Simulation summary

formula, symmetry, system, method, mean atomic volume [Å³ per atom]
O3S3Sc4, P2/m, P = 12 GPa, GGA-PBEsol, 14